First-principles data

crystal  system  method  remark  result
amorphous In-Ga-Zn oxide (In:Ga:Zn = 2:3:1)  O atom (bonded to 2 In and 2 Ga; 2.83 Å from the defect) at an O vacancy holding one H (charge +1; as H on metal; the missing O was bonded to 1 In and 2 Ga; nearest metals Ga at 1.8 Å, In at 2.2 Å, Ga at 2.5 Å, Ga at 3.4 Å and Ga at 3.8 Å)  HSE06 on r²SCAN geometries  such values missed their lab check; a learned potential made the glass  nuclear quadrupole coupling constant C_Q of ¹⁷O -3.42 MHz
amorphous In-Zn-O with In:Zn = 2:1  O atom (bonded to 3 In and 1 Zn; 2.97 Å from the defect) at interstitial H (charge -1; as a hydroxyl; nearest metals Zn at 2.4 Å, Zn at 2.6 Å, In at 2.7 Å, In at 2.8 Å and In at 2.8 Å)  HSE06 on r²SCAN geometries  such values missed their lab check; a learned potential made the glass; it may ionize in a larger cell; metals trap two of the electrons, and in HSE06 such forms are almost never as stable as charge +1  nuclear quadrupole coupling constant C_Q of ¹⁷O 2.82 MHz
In-Ga-Zn oxide (amorphous, 3:2:1 metal atomic ratio)  O atom (bonded to 3 In, 1 Ga and 1 Zn; 3.67 Å from the defect) at interstitial H (charge -1; as H on metal; nearest metals In at 1.8 Å, In at 2.2 Å, Zn at 2.8 Å, In at 3.2 Å and Ga at 3.4 Å)  HSE06 on r²SCAN geometries  such values missed their lab check; a learned potential made the glass; usually not the lowest form at this charge  nuclear quadrupole coupling constant C_Q of ¹⁷O -2.83 MHz
amorphous In-Ga-Zn oxide (In:Ga:Zn = 1:3:6)  O atom (bonded to 2 Ga and 1 Zn; 2.64 Å from the defect) at an O vacancy with one H 3.7 Å away (charge -1; as H on metal; the missing O was bonded to 1 Ga and 3 Zn; the metals nearest to the vacant site are Ga at 1.3 Å, Ga at 1.7 Å, Zn at 2.3 Å, Zn at 3.3 Å and Zn at 3.4 Å)  LAK on r²SCAN geometries  such values missed their lab check; a learned potential made the glass; metals trap two of the electrons, and in HSE06 such forms are almost never as stable as charge +1  nuclear quadrupole coupling constant C_Q of ¹⁷O 5.43 MHz
amorphous Ga2O3  O atom (bonded to 3 Ga at 1.83 to 1.90 Å), defect-free, quenched sample 6  r²SCAN  such values missed their lab check; a learned potential made the glass  nuclear quadrupole coupling constant C_Q of ¹⁷O 4.95 MHz; quadrupole asymmetry parameter η 0.17
amorphous In-Zn-O with In:Zn = 5:1  O atom (bonded to 4 In; 3.97 Å from the defect) at interstitial H (charge -1; as H on metal; nearest metals In at 1.8 Å, In at 2.1 Å, In at 2.8 Å, In at 3.1 Å and In at 3.2 Å)  LAK on r²SCAN geometries  such values missed their lab check; a learned potential made the glass; usually not the lowest form at this charge  nuclear quadrupole coupling constant C_Q of ¹⁷O 1.72 MHz
In-Ga-Zn oxide (amorphous, 1:2:1 metal atomic ratio)  O atom (bonded to 1 In, 1 Ga and 1 Zn at 1.85 to 2.06 Å), pristine structure from quench run 8  r²SCAN  such values missed their lab check; a learned potential made the glass  nuclear quadrupole coupling constant C_Q of ¹⁷O 4.47 MHz; quadrupole asymmetry parameter η 0.28
amorphous In-Ga oxide (In:Ga = 2:1)  O atom (bonded to 3 In and 1 Ga; to 3 In without the defect; 3.81 Å from the defect) at an O vacancy (charge +2; the missing O was bonded to 3 In and 1 Ga; nearest metals In at 2.4 Å, Ga at 2.5 Å, In at 2.5 Å, In at 2.6 Å and Ga at 3.3 Å)  HSE06 on r²SCAN geometries  such values missed their lab check; a learned potential made the glass; includes a lasting rearrangement of the glass  nuclear quadrupole coupling constant C_Q of ¹⁷O 4.02 MHz